DFT results

According to harmonic transition-state theory on RPBE//rev-vdW-DF2, BF(a) + H(a) → HF(a) + B(a) on Ir(211) has a log10 of the site-normalized forward rate constant in s⁻¹ at unit coverages, 200 °C of -7.6, a log10 of the site-normalized forward rate constant in s⁻¹ at unit coverages, 300 °C of -3.9, a log10 of the site-normalized forward rate constant in s⁻¹ at unit coverages, 400 °C of -1.3 and a log10 of the reverse reaction rate per site in s⁻¹ at unit coverages and 300 °C of 10.3.
At the harmonic transition-state theory on r2SCAN+rVV10//rev-vdW-DF2 level, the reaction Mo(PhEt)2* + O* → Mo(cyclo[C(CHCH3)CHCHCHCHCH])(PhEt)* + OH* on Mo(111) (PhEt: ethylbenzene) (remark: the same calculation in rev-vdW-DF2 missed its lab check on barriers; a lower minimum lies just before the saddle) shows a log10 of the site-normalized forward rate constant in s⁻¹ at unit coverages, 200 °C of 13.0, a log10 of the site-normalized forward rate constant in s⁻¹ at unit coverages, 300 °C of 13.0 and a log10 of the site-normalized forward rate constant in s⁻¹ at unit coverages, 400 °C of 12.8.
At the harmonic transition-state theory on rev-vdW-DF2 level, H loss from CH₂* to give CH* and H* on the Si-terminated (210) facet of TiSi (axis convention b < c < a) (remark: this method missed its lab check on barriers) shows a log10 k_fwd (s⁻¹) at 200 °C of 4.2, a log10 k_fwd (s⁻¹) at 300 °C of 5.8, a log10 k_fwd (s⁻¹) at 400 °C of 6.9 and a log10 of the reverse reaction rate per site in s⁻¹ at unit coverages and 300 °C of 7.6.
According to harmonic transition-state theory on rev-vdW-DF2, surface decomposition of SiBr₂Cl* to SiBr₂* + Cl* on the Si termination of tetragonal-phase WSi₂(112) (remark: this method missed its lab check on barriers) has a log10 k_fwd (s⁻¹) at 200 °C of 10.5, a log10 k_fwd (s⁻¹) at 300 °C of 10.9, a log10 k_fwd (s⁻¹) at 400 °C of 11.1 and a log10 of the reverse reaction rate per site in s⁻¹ at unit coverages and 300 °C of 6.7.
At the harmonic transition-state theory on rev-vdW-DF2 level, the dissociation of adsorbed C2 into 2 C adatoms on Al/Ir-terminated IrAl(110) (remark: this method missed its lab check on barriers; the surface itself rearranges; only an estimate, as no saddle converged) shows a log10 k_fwd (s⁻¹) at 200 °C of -10.6, a log10 k_fwd (s⁻¹) at 300 °C of -6.5, a log10 k_fwd (s⁻¹) at 400 °C of -3.5 and a log10 of the reverse reaction rate per site in s⁻¹ at unit coverages and 300 °C of 5.0.
According to harmonic transition-state theory on RPBE//rev-vdW-DF2, the step in which adsorbed WCl₅ and adsorbed Al react to give adsorbed WCl₄ and adsorbed AlCl on W(110) (remark: only an estimate, as no saddle converged) has a log10 of the site-normalized forward rate constant in s⁻¹ at unit coverages, 200 °C of 11.6, a log10 of the site-normalized forward rate constant in s⁻¹ at unit coverages, 300 °C of 11.8, a log10 of the site-normalized forward rate constant in s⁻¹ at unit coverages, 400 °C of 11.9 and a log10 of the reverse reaction rate per site in s⁻¹ at unit coverages and 300 °C of 2.4.
According to harmonic transition-state theory on RPBE//rev-vdW-DF2, Rh(C₂H₄)(CO)₂(a) → Rh(CO)₂(a) + C₂H₄(a), RhAl(110), Al/Rh termination has a log10 k_fwd (s⁻¹) at 200 °C of 8.5, a log10 k_fwd (s⁻¹) at 300 °C of 9.5, a log10 k_fwd (s⁻¹) at 400 °C of 10.2 and a log10 of the reverse reaction rate per site in s⁻¹ at unit coverages and 300 °C of 8.0.
According to harmonic transition-state theory on optB88-vdW//rev-vdW-DF2, hydrogen loss from adsorbed SiH₂Cl (SiH₂Cl* → SiHCl* + H*) on the Mo/Si-terminated (110) slab of tetragonal MoSi₂ (remark: the same calculation in rev-vdW-DF2 missed its lab check on barriers) has a log10 k_fwd (s⁻¹) at 200 °C of 10.6, a log10 k_fwd (s⁻¹) at 300 °C of 11.0, a log10 k_fwd (s⁻¹) at 400 °C of 11.3 and a log10 of the reverse reaction rate per site in s⁻¹ at unit coverages and 300 °C of 9.6.
According to harmonic transition-state theory on rev-vdW-DF2, the surface reaction CH₃CH(CH₂)O_ads → CH₃CH(CH)O_ads + H_ads on C54-type TiSi₂(131) terminated by both Si and Ti atoms (axis convention a < b < c) (remark: this method missed its lab check on barriers) has a log10 k_fwd (s⁻¹) at 200 °C of 4.6, a log10 k_fwd (s⁻¹) at 300 °C of 6.1, a log10 k_fwd (s⁻¹) at 400 °C of 7.1 and a log10 of the reverse reaction rate per site in s⁻¹ at unit coverages and 300 °C of 8.3.
According to harmonic transition-state theory on optB88-vdW//rev-vdW-DF2, cyclo[C(CHC)CH(O)CHCHCHCH]* + O* → cyclo[C(CHC)CH(O)CHCCHCH]* + OH* on Ru(101̄1) (remark: the same calculation in rev-vdW-DF2 missed its lab check on barriers) has a log10 of the site-normalized forward rate constant in s⁻¹ at unit coverages, 200 °C of -2.0, a log10 of the site-normalized forward rate constant in s⁻¹ at unit coverages, 300 °C of 0.6, a log10 of the site-normalized forward rate constant in s⁻¹ at unit coverages, 400 °C of 2.5 and a log10 of the reverse reaction rate per site in s⁻¹ at unit coverages and 300 °C of 5.3.
According to harmonic transition-state theory on RPBE//rev-vdW-DF2, the surface step Nb(CH₃)₃Cl₂* + SiH₃* → Nb(CH₃)₃Cl* + SiH₃Cl* on the silicon-terminated (101̄2) face of NbSi₂ (remark: the barrier may be too low, as DFT didn't follow the whole path) has a log10 of the site-normalized forward rate constant in s⁻¹ at unit coverages, 200 °C of 5.4, a log10 of the site-normalized forward rate constant in s⁻¹ at unit coverages, 300 °C of 6.9, a log10 of the site-normalized forward rate constant in s⁻¹ at unit coverages, 400 °C of 8.0 and a log10 of the reverse reaction rate per site in s⁻¹ at unit coverages and 300 °C of 1.7.
According to harmonic transition-state theory on RPBE//rev-vdW-DF2, the reaction AlHF* → AlF* + H* on Al-terminated γ-TiAl(110) (remark: no saddle was found on the path) has a log10 k_fwd (s⁻¹) at 200 °C of 11.7, a log10 k_fwd (s⁻¹) at 300 °C of 12.1, a log10 k_fwd (s⁻¹) at 400 °C of 12.4 and a log10 of the reverse reaction rate per site in s⁻¹ at unit coverages and 300 °C of 8.5.
According to harmonic transition-state theory on rev-vdW-DF2, the step in which adsorbed CHCHC and adsorbed O react to give adsorbed CCHC and adsorbed OH on Rh(111) (remark: this method missed its lab check on barriers) has a log10 of the site-normalized forward rate constant in s⁻¹ at unit coverages, 200 °C of -1.7, a log10 of the site-normalized forward rate constant in s⁻¹ at unit coverages, 300 °C of 0.9, a log10 of the site-normalized forward rate constant in s⁻¹ at unit coverages, 400 °C of 2.8 and a log10 of the reverse reaction rate per site in s⁻¹ at unit coverages and 300 °C of 4.9.
At the harmonic transition-state theory on optB88-vdW//rev-vdW-DF2 level, CH₃CCH₂(a) → CH₃(a) + CH₂C(a), TiN(100), N/Ti termination (remark: the same calculation in rev-vdW-DF2 missed its lab check on barriers) shows a log10 k_fwd (s⁻¹) at 200 °C of -4.1, a log10 k_fwd (s⁻¹) at 300 °C of -1.3, a log10 k_fwd (s⁻¹) at 400 °C of 0.6 and a log10 of the reverse reaction rate per site in s⁻¹ at unit coverages and 300 °C of 5.4.
At the harmonic transition-state theory on optB88-vdW//rev-vdW-DF2 level, decomposition of surface-bound CH₃CHNCH₃ to CH₃CNCH₃* and H* on Ru/Si-terminated CsCl-type RuSi (110) (remark: the same calculation in rev-vdW-DF2 missed its lab check on barriers) shows a log10 k_fwd (s⁻¹) at 200 °C of 7.9, a log10 k_fwd (s⁻¹) at 300 °C of 8.6, a log10 k_fwd (s⁻¹) at 400 °C of 9.2, a log10 of the reverse reaction rate per site in s⁻¹ at unit coverages and 300 °C of 7.3 and a log10 of the reactive uptake coefficient per gas-surface collision at T = 300 °C of 0.0.
According to harmonic transition-state theory on rev-vdW-DF2, the NiCl₂* + SiCl₃* → NiCl* + SiCl₄* step on the (111) surface of NiSi with mixed Ni/Si termination (remark: this method missed its lab check on barriers; a lower minimum lies just before the saddle; further bonds break past the saddle) has a log10 of the site-normalized forward rate constant in s⁻¹ at unit coverages, 200 °C of 4.7, a log10 of the site-normalized forward rate constant in s⁻¹ at unit coverages, 300 °C of 6.2 and a log10 of the site-normalized forward rate constant in s⁻¹ at unit coverages, 400 °C of 7.4.
At the harmonic transition-state theory on r2SCAN+rVV10//rev-vdW-DF2 level, CH₃C(CH₂)OH* → CH₃C(CH)OH* + H* on Co/Si-terminated CoSi₂(110) (remark: the same calculation in rev-vdW-DF2 missed its lab check on barriers) shows a log10 k_fwd (s⁻¹) at 200 °C of 6.0, a log10 k_fwd (s⁻¹) at 300 °C of 7.5, a log10 k_fwd (s⁻¹) at 400 °C of 8.5, a log10 of the reverse reaction rate per site in s⁻¹ at unit coverages and 300 °C of 6.0 and a log10 of the reactive uptake coefficient per gas-surface collision at T = 300 °C of 0.0.
At the harmonic transition-state theory on rev-vdW-DF2 level, the forward step Al(N(CH₃)₃)* → Al* + N(CH₃)₃* on the mixed Al/Ni-terminated NiAl(110) surface (remark: this method missed its lab check on barriers) shows a log10 k_fwd (s⁻¹) at 200 °C of 4.0, a log10 k_fwd (s⁻¹) at 300 °C of 5.7, a log10 k_fwd (s⁻¹) at 400 °C of 6.9 and a log10 of the reverse reaction rate per site in s⁻¹ at unit coverages and 300 °C of 8.9.
According to harmonic transition-state theory on r2SCAN+rVV10//rev-vdW-DF2, the fragmentation of surface-bound SiI₃OCH(CH₂N(CH₃)₂)(CH₃) into SiI₃ and 1-dimethylamino-2-propanolate (dmap) adsorbates on NiSi₂(111) with silicon termination (dmap: 1-dimethylamino-2-propoxide) (remark: the same calculation in rev-vdW-DF2 missed its lab check on barriers; only an estimate, as no saddle converged) has a log10 k_fwd (s⁻¹) at 200 °C of 9.9, a log10 k_fwd (s⁻¹) at 300 °C of 10.5, a log10 k_fwd (s⁻¹) at 400 °C of 10.9, a log10 of the reverse reaction rate per site in s⁻¹ at unit coverages and 300 °C of 0.2 and a log10 of the reactive uptake coefficient per gas-surface collision at T = 300 °C of 0.0.
At the harmonic transition-state theory on rev-vdW-DF2 level, loss of one Br atom from adsorbed AlBrI₂ to the surface, forming AlI₂* and Br*, on Al-terminated Al₃Ta(110) (remark: this method missed its lab check on barriers) shows a log10 k_fwd (s⁻¹) at 200 °C of 8.4, a log10 k_fwd (s⁻¹) at 300 °C of 9.1, a log10 k_fwd (s⁻¹) at 400 °C of 9.6, a log10 of the reverse reaction rate per site in s⁻¹ at unit coverages and 300 °C of 11.6 and a log10 of the reactive uptake coefficient per gas-surface collision at T = 300 °C of 0.0.
According to harmonic transition-state theory on optB88-vdW//rev-vdW-DF2, loss of one Cl atom from adsorbed AlClI₃ to the surface, forming AlI₃* and Cl*, on Al-terminated CuAl₂(001) (θ phase) (remark: the same calculation in rev-vdW-DF2 missed its lab check on barriers; an adsorbate has partly split; no saddle was found on the path) has a log10 k_fwd (s⁻¹) at 200 °C of 13.0, a log10 k_fwd (s⁻¹) at 300 °C of 13.1 and a log10 k_fwd (s⁻¹) at 400 °C of 13.1.
At the harmonic transition-state theory on r2SCAN+rVV10//rev-vdW-DF2 level, SiH(CH₃)₃* → Si(CH₃)₃* + H* on Cu(111) (remark: the same calculation in rev-vdW-DF2 missed its lab check on barriers) shows a log10 k_fwd (s⁻¹) at 200 °C of 10.5, a log10 k_fwd (s⁻¹) at 300 °C of 10.8, a log10 k_fwd (s⁻¹) at 400 °C of 10.9, a log10 of the reverse reaction rate per site in s⁻¹ at unit coverages and 300 °C of 8.2 and a log10 of the reactive uptake coefficient per gas-surface collision at T = 300 °C of 0.0.
According to harmonic transition-state theory on rev-vdW-DF2, the reaction Ta(NH2)* → Ta* + NH2* on N-terminated ε-TaN(10-11) (remark: this method missed its lab check on barriers) has a log10 k_fwd (s⁻¹) at 200 °C of 2.5, a log10 k_fwd (s⁻¹) at 300 °C of 4.4, a log10 k_fwd (s⁻¹) at 400 °C of 5.6 and a log10 of the reverse reaction rate per site in s⁻¹ at unit coverages and 300 °C of 6.1.
According to harmonic transition-state theory on optB88-vdW//rev-vdW-DF2, the reaction Al(N(CH3)2)2(iPr-amd)* → Al(N(CH3)2)2* + iPr-amd* on Al/Co-terminated CoAl(110) (iPr-amd: N,N'-diisopropylacetamidinate) (remark: the same calculation in rev-vdW-DF2 missed its lab check on barriers) has a log10 k_fwd (s⁻¹) at 200 °C of 10.2, a log10 k_fwd (s⁻¹) at 300 °C of 10.5, a log10 k_fwd (s⁻¹) at 400 °C of 10.7, a log10 of the reverse reaction rate per site in s⁻¹ at unit coverages and 300 °C of 7.6 and a log10 of the reactive uptake coefficient per gas-surface collision at T = 300 °C of 0.0.